Ir3RhO8 (Cmmm), -1% biaxial strain in the (001) plane / LDA (remark: doubtful) / strain energy per atom 3.513 meV/atom
PbSnTe2 (P4/mmm), +2.4% uniaxial strain along [001] / WC / strain energy per atom 6.582 meV/atom / σ_uniaxial (tensile > 0) 2.717 GPa
Ni3CoFe4 (P4mm), +2.4% biaxial strain in the (100) plane, other dimensions held / PET-OMat-S (machine-learned potential) / strain energy per atom 16.41 meV/atom / direction-averaged in-plane stress σip (positive for tension) 9.344 GPa
Mn3Se2 (P4mm), +6.75% shear strain between [100] and [001] / WC (remark: doubtful) / strain energy per atom 5.829 meV/atom / stress in shear 1.786 GPa
Pb3SSe2 (C2/m), +3.6% biaxial strain in the (001) plane, other dimensions held / r²SCAN / strain energy per atom 25.28 meV/atom / direction-averaged in-plane stress σip (positive for tension) 3.667 GPa
ordered In0.75Ga0.25N (Pm), +4.5% shear strain between [001] and [010] / GFN1-xTB (tight binding) / strain energy per atom 3.646 meV/atom / stress in shear 1.611 GPa
ordered MoSe0.5S1.5, nanosheet, +1.6% biaxial strain in its plane / Stillinger-Weber (force field) / strain energy per atom 5.756 meV/atom / average in-plane stress (tensile positive) 1.907 N/m
BiSbTe3, sheet, +0.75% uniaxial strain in its plane, at right angles to a shortest lattice vector / CHGNet 0.3.0 (machine-learned potential) / strain energy per atom 0.084 meV/atom / σ2D (uniaxial, tensile positive) 0.095 N/m
TaScBa2O6 (Pmm2), +3% uniaxial strain along [100], other dimensions held / PBE / strain energy per atom 10.52 meV/atom / σ_uniaxial (tensile > 0) 7.599 GPa
ordered Sc0.5Ga0.25Al0.25N (P3m1), -2% biaxial strain in the (0001) plane / PET-OMAD-S+D3(BJ) (machine-learned potential) / strain energy per atom 7.775 meV/atom / direction-averaged in-plane stress σip (positive for tension) -5.330 GPa
18H-SiC, +1% biaxial strain in the (11-20) plane / PBEsol / strain energy per atom 3.455 meV/atom / direction-averaged in-plane stress σip (positive for tension) 5.344 GPa
WSSe (Cm), +3% uniaxial strain along [010], other dimensions held / PET-OMAD-S+D3(BJ) (machine-learned potential) / strain energy per atom 11.07 meV/atom / σ_uniaxial (tensile > 0) 6.578 GPa
Al4GaInP6 (C222), +1.5% uniaxial strain along [010], other dimensions held / GFN1-xTB (tight binding) / strain energy per atom 1.556 meV/atom / σ_uniaxial (tensile > 0) 1.465 GPa
B1 BaS, +1% uniaxial strain along [110] / PET-OMAD-S (machine-learned potential) / strain energy per atom 0.491 meV/atom / σ_uniaxial (tensile > 0) 0.500 GPa
2H-SnS2, +0.5% uniaxial strain along [1-100] / r2SCAN+D3(BJ) / strain energy per atom 0.210 meV/atom / σ_uniaxial (tensile > 0) 0.622 GPa
SnGeSi14 (P-42m), +4.5% uniaxial strain along [001], other dimensions held / PBEsol / strain energy per atom 18.54 meV/atom / σ_uniaxial (tensile > 0) 6.235 GPa